DFT results

| Formula | Case | Functional | Remark | q_Bader(reacting Ta) at the TS [e] | q_Bader(reacting N) at the TS [e] | q_Bader(reacting O) at the TS [e] | q_Bader(reacting H) at the TS [e] |
|---|---|---|---|---|---|---|---|
| amorphous SiO2 with 4.1 OH per nm² | reaction (O)2Ta(NMe2)3* + H2O → (O)2Ta(NMe2)2(OH)* + HNMe2 (co-reactant's ligand exchange; following O-H* + Ta(NMe2)5 → O-Ta(NMe2)4* + HNMe2 and then O-H* + O-Ta(NMe2)4* → (O)2Ta(NMe2)3* + HNMe2; the grafted Ta is bonded to two O of the surface), 1.45 nm² cell | r2SCAN+rVV10 | one patch of a glass that a learned potential made; charges from the smooth valence density | 2.73 | -1.26 | -1.30 | 0.60 |